When ordered CaSi0.25Ge0.75 (space group No. 8) is calculated with SevenNet-l3i5 (machine-learned potential), the volume is 24.8 Å³/atom.
We ran mBEEF on B5PBi2Sb2 (space group No. 44) and found that its volume is 17.4 Å³/atom.
We ran CHGNet 0.3.0 (machine-learned potential) on Ni3Pt4Cu (space group No. 123) and found that its volume is 13.5 Å³/atom.
When Sc3S4 (space group Cmmm) is calculated with DFT (PBEsol), the volume is 19.2 Å³/atom.
We ran MACE-MPA-0 (machine-learned potential) on RbAgRuCl6 (space group P312) and found that its volume is 32.1 Å³/atom.
We ran DFT (PBEsol) on IrPd2NiSi4 (space group Pm) and found that its volume is 13.8 Å³/atom.
We ran r2SCAN meta-GGA on RuPtPdCu (space group No. 216) and found that its volume is 14.5 Å³/atom.
When TiPt2S2Se4 (space group No. 164) is calculated with r2SCAN+D3(BJ), the volume is 20.9 Å³/atom.
When Mg2HfZrRh2Ga2 (space group No. 115) (P-4m2 ordering, 100% unlike pairs) is calculated with DFT (PBEsol), the volume is 16.6 Å³/atom.
When GaAlS3 (space group No. 36) ((010)-plane biaxial strain: -0.75%) is calculated with rev-vdW-DF2, the volume is 19.4 Å³/atom.
We ran optPBE-vdW on InGa3Tl4Se8 (space group No. 156) ((0001)-plane biaxial strain: +1%) and found that its volume is 30.5 Å³/atom.
We ran DFT (PBEsol) on Co6Pt2SiGe3 (space group No. 156) and found that its volume is 12.1 Å³/atom.
We ran r2SCAN meta-GGA on Al5BNP3As2 (space group No. 6) ((100)-plane biaxial strain: -1%) and found that its volume is 17.4 Å³/atom.
We ran B3PW91 on HgAl2O4 (space group No. 111) and found that its volume is 13.6 Å³/atom.
We ran SevenNet-0 (machine-learned potential) on CoNi4Al5 (space group No. 156) (4 GPa) and found that its volume is 12.8 Å³/atom.
When CsK2AsO4 (space group No. 121) ([110] axis strained uniaxially by +1%) is calculated with r2SCAN meta-GGA, the volume is 20.2 Å³/atom.
We ran PET-OMat-S (machine-learned potential) on ZrMoSi (space group No. 62) and found that its volume is 17.0 Å³/atom.
When TiAg2Al (space group No. 225) is calculated with DFT-LDA, the volume is 15.6 Å³/atom.
We ran r2SCAN+D3(BJ) on ordered TiSe1.5Te0.5 (space group No. 187) ([0001] axis strained uniaxially by +1.2%) and found that its volume is 23.5 Å³/atom.
When Nb5W4 (space group No. 164) is calculated with PET-OMat-S (machine-learned potential), the volume is 17.2 Å³/atom.
We ran DFT (PBEsol) on Cd3Dy (space group I4/mmm) (+2.4% uniaxial strain along [110]) and found that its volume is 22.3 Å³/atom.
When Ru4RhNi (space group P3m1) (at 2.5 GPa) is calculated with r2SCAN+rVV10, the volume is 12.9 Å³/atom.
When Sr2CdZnO2Te2 (space group No. 156) is calculated with LAK, the volume is 25.8 Å³/atom.
We ran r2SCAN meta-GGA on ScAg2O4 (space group No. 88) ((001)-plane biaxial strain: +1%) and found that its volume is 11.7 Å³/atom.